{"compound": "wurtzite GaN", "space_group": "P63mc", "system": "Re on Ga's site, charge +1, spin 1/2, about Cs symmetry", "method": "PBEsol on HSE06 geometries", "net unpaired spin on all gallium atoms combined [electrons]": 0.10, "net unpaired spin on all nitrogen atoms combined [electrons]": 0.23, "net unpaired spin on all rhenium atoms combined [electrons]": 0.67}
{"compound": "alpha-aluminium oxide", "system": "carbon replacing aluminum adjacent to gallium replacing aluminum, charge +2, spin 1/2, about C1 symmetry, nucleus: O with 3 Al at 1.77 to 1.87 Å, 2.74 Å from the atom with the most spin", "method": "HSE06 hybrid DFT", "¹⁷O A_iso [MHz]": -3.74, "anisotropic part b of the ¹⁷O hyperfine interaction (A∥ = a_iso + 2b) [MHz]": -3.67, "nuclear quadrupole coupling constant of ¹⁷O [MHz]": 3.84, "EFG asymmetry parameter η": 0.25, "net unpaired spin inside the atomic Voronoi polyhedron [electrons]": 0.019, "N_s↑ − N_s↓ in the atom's PAW sphere [electrons]": 0.001}
{"compound": "amorphous In-Ga-Zn-O (In:Ga:Zn = 10:1:1)", "system": "O atom (bonded to 3 In and 1 Zn; 3.85 Å from the defect) at an O vacancy holding one H (charge +1; as H on metal; the missing O was bonded to 2 Ga and 1 Zn; nearest metals Ga at 1.8 Å, Zn at 1.9 Å, Ga at 2.8 Å, Ga at 3.2 Å and In at 3.5 Å)", "method": "LAK on r²SCAN geometries", "remark": "such values missed their lab check; a learned potential made the glass", "C_Q (e²qQ/h) of ¹⁷O [MHz]": 2.60}
{"compound": "rutile GeO2", "space_group": "P42/mnm", "system": "Ir on Ge's site, net spin 2 μB at charge +1 and 1 μB at charge 0", "method": "HISS", "remark": "such values missed their lab check", "E_em for electron capture at q = +1 (vertical, if radiative) [eV]": 2.43, "vertical photoionization energy for electron emission from charge state 0 [eV]": 4.02, "classical (Franck-Condon) emission energy for radiative hole capture at charge 0 [eV]": 1.01, "vertical photoionization energy for hole emission from charge state +1 [eV]": 2.61}
{"compound": "an As vacancy near the interface of Al2O3 on In-terminated InAs(001)", "system": "5.1 Å into the InAs from interface 1, the upper cation-terminated (001) face of InAs against Al2O3, at a site bonded to 4 In", "method": "HSE06 hybrid DFT", "remark": "one site in one model; one charge is only metastable; the defect moves or rebonds away from this site; this method missed its lab check", "(-2/-3) charge transition level above the a-Al₂O₃ VBM [eV]": 3.41, "E_c − E(-2/-3), amorphous Al₂O₃ [eV]": 2.02}
{"compound": "amorphous In-Ga-Zn oxide (In:Ga:Zn = 1:1:2)", "system": "Ga atom (bonded to 4 O; 3.59 Å from the defect) at interstitial H (charge -1; as H on metal; nearest metals Zn at 1.7 Å, In at 2.0 Å, In at 2.8 Å, Zn at 3.1 Å and Ga at 3.4 Å)", "method": "r2SCAN meta-GGA", "remark": "not checked against measurements; a learned potential made the glass; usually not the lowest form at this charge; without the cell's charged background, about 0.2 eV higher per unit of positive charge; with the core hole its sign may differ", "initial-state Ga 1s core-level shift (CLS) from the mean Ga binding energy in the defect-free film [eV]": -0.39, "initial-state gallium 1s core-electron binding energy minus that of the same atom without the defect [eV]": -0.10}
{"compound": "monoclinic hafnium dioxide", "system": "magnesium replacing hafnium adjacent to niobium replacing hafnium, charge -2, spin 1/2, about C1 symmetry, nucleus: Nb with 7 O at 1.92 to 2.31 Å, part of the defect and with the most spin", "method": "r²SCAN on HSE06 geometries", "net unpaired spin inside the atomic Voronoi polyhedron [electrons]": 0.749}
{"compound": "the reaction HCO* → CH* + O* on Al/Co-terminated CoAl(110) precovered with 3.3 Al(CH3) per nm²", "system": "0.91 nm² cell", "method": "harmonic transition-state theory on RPBE//rev-vdW-DF2", "remark": "the program warned about an electronic state", "log10 of the forward rate coefficient in s⁻¹ at 200 °C": 8.5, "log10 of the forward rate coefficient in s⁻¹ at 300 °C": 9.3, "log10 of the forward rate coefficient in s⁻¹ at 400 °C": 9.8, "log10 of the reverse rate constant in s⁻¹ at 300 °C, per site at unit coverages": 1.7}
{"compound": "gallium(III) phosphide (GaP)", "system": "tellurium replacing phosphorus adjacent to a vacant gallium site, most stable geometry for each charge state", "method": "HSE06 hybrid DFT", "remark": "not checked against measurements", "relaxation volume for q = -2, E_F at the VBM [Å^3]": -1.3, "Ω_rel for q = -2 with E_F at the conduction-band minimum [Å^3]": 5.2, "dΔE_f/dε for (001) in-plane biaxial strain (positive in tension), q = -2, ε_F = 0 at the VBM [meV/%]": 8, "lowest slope of formation energy vs. tensile strain among defect orientations, uniaxial stress along [110], charge -2, Fermi level at the valence band maximum [meV/%]": -7, "strain coefficient of the formation energy (tension positive) for uniaxial loading along [110] with free lateral relaxation, most positive over orientations, charge -2, Fermi level at E_V [meV/%]": 15}
{"compound": "aluminium arsenide (AlAs)", "space_group": "F4̄3m, no. 216", "system": "PKA on the Al sublattice, 144-atom cell, T = 0 K, struck atom bound to 4 As atoms, initial momentum tilted about 3° from [110] and 38° from the direction of a bonding partner, Al atom 4.0 Å forward along the recoil axis at a lateral offset of 0.2 Å", "method": "r²SCAN molecular dynamics", "remark": "not checked against measurements; from the kinematics of one head-on collision with a free atom", "threshold Xe ion energy for any lasting displacement damage [eV]": 20.2, "knock-on threshold E_th (incident electron energy, any stable defect) [keV]": 125}
{"compound": "single Hf-for-Si substitution 1.9 Å under the mixed Co–Si termination of CoSi₂(110)", "method": "r²SCAN+rVV10 on rescaled rev-vdW-DF2 geometries", "remark": "the same calculation in rev-vdW-DF2 missed its lab check on pure metals", "formation energy of substitutional Hf on the Si site (referenced to the elemental solids) [eV]": 0.32, "impurity segregation energy, E(this site) − E(same site type 3.8 Å deep) [eV]": -0.18}
{"compound": "1L MgCl₂ on 1L SnS₂ in parallel orientation with AbC BcA registry", "system": "sites labeled bottom to top, uppercase for anions and lowercase for cations, strained to the same lattice parameter", "method": "rev-vdW-DF2", "remark": "not checked against measurements", "E_rel (reference: AbC AbC stacking) [meV per unit cell]": 1.74, "interlayer distance between facing atomic planes [Å]": 3.109, "ΔV (top vacuum − bottom vacuum) [mV]": 95.1, "ω_shear (rigid layers) [cm^-1]": 18.1, "rigid-layer breathing mode frequency [cm^-1]": 37.7}
{"compound": "a free-standing (001) film of 6 cation layers cut from polar orthorhombic (Pca21) ZrO2", "system": "polar axis c, 1×2 cell, with 2 × (OH⁻ added on the positive face and H⁺ added on the negative face), doped with 2 Sc for Zr and 1 O vacancy per 53 Å² cell, dopants in the outermost cation layer at the polarization's positive face", "method": "r²SCAN+rVV10", "remark": "this method missed its lab check; includes a lasting rearrangement of the host; the doped film is only metastable with the dopants in the middle; includes a lasting rearrangement of the host with the dopants in the middle; includes a rearrangement of a face with the dopants in the middle", "Sc segregation energy relative to the central layer of the film, negative for favorable segregation [eV per Sc]": -0.173}
{"compound": "ordered Mg₀.₂₅Zn₀.₇₅Se", "space_group": "P4̄3m, no. 215", "system": "nitrogen replacing selenium, atomically ordered alloy", "method": "DD-RSH-CAM", "remark": "a charge may not be stable; a lower state may be missing; a further charge may be stable; this method missed its lab check", "highest stable charge state [e]": 2}
{"compound": "P63mc phase of GaN incorporating 1.2×10²¹ Bi atoms per cm³ in place of 2.78% of its N atoms", "system": "regularly spaced neutral dopants, constrained to the pristine r2SCAN cell, no SO coupling", "method": "HSE06 on r²SCAN geometries", "remark": "this method missed its lab check; other states lie between the host-like edges", "calculated doping-induced band gap change between the host-like band edges [eV]": 0.155}
{"compound": "α-Ga₂O₃ (R-3c) with W/(W+Ga) = 3.12% (1.3×10²¹ cm⁻³)", "system": "periodic charge-neutral dopants, lattice of the undoped crystal from r2SCAN, site point group 3, no spin-orbit coupling", "method": "LAK on r²SCAN geometries", "remark": "not checked against measurements", "minority-channel W d-level centroid in the conduction band, E − E_VBM [eV]": 6.76, "lower edge of the minority-spin W d resonance in the conduction band relative to the valence band maximum [eV]": 6.65, "upper edge of the minority-spin tungsten d level in the conduction band above the valence-band maximum [eV]": 6.89, "electron filling of the minority-spin tungsten d level within the conduction band [%]": 0.0, "W projection of the minority-spin W d-like band in the CB [%]": 61}
{"compound": "Si0.5Ge0.5(100)-(2×1), with one H on each dimer atom, then modified (added HF: 1.6 per nm²)", "system": "recoil ejection of H from the surface, kick along the outward normal to the H atom, which has 1 H-Ge bond to the surface and is outermost, 1.22 nm² cell at 0 K", "method": "HSE06 on r²SCAN geometries", "remark": "not checked against measurements", "energy required to fully detach neutral H without re-optimisation of any atomic positions [eV]": 3.15}
{"compound": "O-vacancy defect in a-InGaZnO₄ cooled at 3 K ps⁻¹", "system": "site mean", "method": "DD-PBE0", "remark": "a learned potential made the glass; not checked against measurements; leaves out sites that trap nothing, so probably too deep for the whole film; some of its traps are shallow in r2SCAN, and may ionise in a larger cell", "(2+/0) level's depth below the conduction band minimum [eV]": 0.21, "(+2/0) charge transition level below the conduction band minimum, after any downhill hop in each charge state [eV]": 0.13}
{"compound": "a Si dangling bond (backed by two Si and one O) with added SH near the interface of HfO2 on Si(001)", "system": "0.6 Å into the Si from interface 2, the lower (001) face of Si against HfO2", "method": "r2SCAN meta-GGA", "remark": "one site in one model; the site was built around H, so may be tight; a lower structure may be missing; the passivant also bonds to other atoms; not checked against measurements", "free-radical SH binding energy (positive for binding), total charge 0 unchanged [eV]": 3.33, "E_b (positive = bound) vs. free SH radical, E_F = E_VBM of Si [eV]": 3.33, "SH-radical binding energy, positive if bound, Fermi level at the gap center of Si [eV]": 3.33, "binding energy relative to an isolated SH radical (positive if bound), E_F at the Si conduction-band minimum [eV]": 3.32}
{"compound": "thermal ALD of TiSi₂ with Ti(C₆H₆)₂ precursor followed by SiH₂Cl₂ co-reactant on TiSi₂(021) (C49 phase, Si termination, a < c < b)", "system": "doses: 10 Pa for 2 s then 100 Pa for 10 s, with 5 s purges", "method": "a mean-field microkinetic model on RPBE//rev-vdW-DF2 (worse than guessing on published processes)", "remark": "this model missed its lab check; growth from the precursor alone may be false; the model has no sink for the precursor's carbon, so any that stays limits growth; some by-products' volatility is assumed; no growth of TiSi2; that may be false, as this functional puts deposition too far uphill", "net growth per cycle (GPC) of Si at 100 °C [atoms/nm²]": 0.00, "net growth per cycle (GPC) of Ti at 100 °C [atoms/nm²]": 0.00, "net growth per cycle (GPC) of Si at 200 °C [atoms/nm²]": 0.00, "net growth per cycle (GPC) of Ti at 200 °C [atoms/nm²]": 0.00, "net growth per cycle (GPC) of Si at 300 °C [atoms/nm²]": 0.00, "net growth per cycle (GPC) of Ti at 300 °C [atoms/nm²]": 0.00}
{"compound": "gas-phase silylation reaction VOCl₃ + SiH₂Cl₂ → VO(SiHCl₂)Cl₂ + HCl", "method": "PW6B95-D3(BJ)//ωB97X-D3(BJ)", "remark": "not checked against measurements", "enthalpic barrier at 298 K from infinitely separated reactants along the singlet reaction path [kJ/mol]": 150.8}
{"compound": "cubic BAs", "space_group": "F-43m", "system": "As on B's site next to interstitial H, charge +1, atom: As with 1 H at 1.53 Å, 3 B at 2.05 Å and 1 As at 2.57 Å, bonded to the defect's own As", "method": "HSE06 ΔSCF on r²SCAN geometries", "remark": "such values missed their lab check; one k-point can split like atoms by about 0.3 eV", "As 3d core-level shift relative to the perfect crystal [eV]": 0.21}
{"compound": "bare Ge(100) in the p(2×2) buckled-dimer reconstruction", "system": "Zr atom (in C6H18N3Zr; bonded to 3 N, and to 2 Ge of the surface) of the adsorbed product of the step Zr(NMe2)4 → Zr(NMe2)3* + NMe2*, adsorbed at a surface density of 0.78 × 10¹⁴ per cm²", "method": "r²SCAN ΔSCF on r²SCAN+rVV10 geometries", "remark": "not checked against measurements; the product may have lower forms; less sure for a transition metal in a compound", "initial-state part of the Zr 3d5/2 shift (relative to Zr bonded to 4 N in gaseous Zr(NMe2)4) [eV]": 2.23}
{"compound": "unmodified platinum (111)", "system": "ordered monolayer of the carboxylic acid C12H25NO2 (R-COOH → RCOO* + ½ H2, R = 11-aminoundecyl), grafting density 5 molecules/nm², 1 per simulation cell", "method": "optB88-vdW on rev-vdW-DF2 geometries", "remark": "not checked against measurements", "reaction energy per molecule relative to the uncoated surface and gas-phase molecules (negative = favorable) [eV]": -1.65}
{"compound": "O(2×1)/Mo(110) with threefold-hollow adsorption at θ_O = 0.5", "system": "C atom (in C11H19O2; bonded to O and 2 C; one of 2 alike) of reacted 2,2,6,6-tetramethyl-3,5-heptanedione (enol) (split into C11H19O2 (on Mo) and H (on O)), adsorbed at a surface density of 0.55 × 10¹⁴ per cm²", "method": "r²SCAN ΔSCF on r²SCAN+rVV10 geometries", "remark": "not checked against measurements; other products may be lower", "core-level C 1s binding-energy shift (relative to C bonded to O and 2 C in gaseous Hthd, a mean over 2 such atoms, after adding the adsorbate-free surface's work function) [eV]": -1.63, "initial-state part of the C 1s shift (relative to C bonded to O and 2 C in gaseous Hthd, a mean over 2 such atoms, after adding the adsorbate-free surface's work function) [eV]": 1.83, "final-state (screening) part of the C 1s shift (relative to C bonded to O and 2 C in gaseous Hthd, a mean over 2 such atoms, after adding the adsorbate-free surface's work function) [eV]": -3.46}
{"compound": "gas-phase protolysis Ti(CH3)2Cp2 + HCOOH → Ti(HCOO)(CH3)Cp2 + CH4", "method": "PW6B95-D3(BJ)//ωB97X-D3(BJ)", "remark": "the same calculation in ωB97M-V missed its lab check on activation energies", "enthalpic barrier at 298 K from infinitely separated reactants along the singlet reaction path [kJ/mol]": 27.7}
{"compound": "unsupported 6-cation-layer (010) slab cleaved from ferroelectric o-Hf₀.₅Zr₀.₅O₂ (Pca21)", "system": "polar c axis, alternating Hf/Zr planes, 2 × (O → NH) per 27 Å² surface cell on each side", "method": "HSE06 on r²SCAN+rVV10 geometries", "remark": "not checked against measurements; the bare film is only metastable", "ΔE_rxn of the bare slab with NH₃, evolving H₂O, per O exchanged for NH (negative if exothermic) [eV]": 0.823}
{"compound": "surface reaction CH₃NH* → CH₂NH* + H* over η2-CuAl(001) (Al/Cu termination, b < c < a setting)", "method": "rev-vdW-DF2", "remark": "the saddle is mainly another motion than the bond's breaking", "stretched C-H bond length in the TS geometry (bond breaking) [Å]": 2.95, "magnitude of the imaginary vibrational wavenumber at the saddle point, slab kept rigid [cm^-1]": 37, "net Bader charge of the adsorbate at the transition state [e]": -1.10, "zero-point energy correction to the forward activation energy [eV]": -0.16}
{"compound": "gas-phase dissociation YH(NEtMe)2 → Y(NEtMe)2 + H", "method": "PBE0-D3(BJ)//ωB97X-D3(BJ)", "remark": "not checked against measurements", "bond dissociation energy at 0 K [eV]": 2.92}
{"compound": "4H-SiC(112̄0)/SiO₂ interface structure", "system": "Si atom (bonded to 3 O at 1.60 to 1.85 Å and 1 C at 1.88 Å; 2.5 Å from the defect's centre; 1.0 Å into the amorphous SiO2 from the interface) at an O vacancy (charge +2; 1.7 Å into the amorphous SiO2 from the interface) in a stack", "method": "HSE06 hybrid DFT", "remark": "one small model of the interface; a bond of the stack has broken", "Si IAO charge (ground state) [e]": 1.62}
{"compound": "Al(hfac) adsorbed on Rh(100)", "system": "hfac: hexafluoroacetylacetonate", "method": "rev-vdW-DF2", "remark": "this method missed its lab check", "formation energy referenced to solid Al and gas-phase H₂O, CH₄, HF and H₂ [eV]": 5.72}
{"compound": "amorphous In-Ga-Zn-O (In:Ga:Zn = 2:1:1)", "system": "O atom (neighbours Ga at 1.85 Å (which has 5 O), Zn at 1.90 Å (4 O), In at 2.21 Å (6 O)), pristine, quenched model 8, 1 eV broadening, energies calibrated against the measured ZnO peak", "method": "LAK with a full core hole on r²SCAN geometries", "remark": "such values missed their lab check; a learned potential made the glass", "O K-edge onset energy (σ = 0.25 Mb) [eV]": 531.93, "centroid energy of the O K-edge absorption spectrum between 528 and 548 eV [eV]": 538.44, "O K-edge XAS peak position (1st of 3 peaks) [eV]": 535.5, "hν at the 2nd of 3 O K-edge absorption maxima [eV]": 538.8, "position of the 3rd of 3 oxygen K-edge X-ray absorption peaks [eV]": 544.5}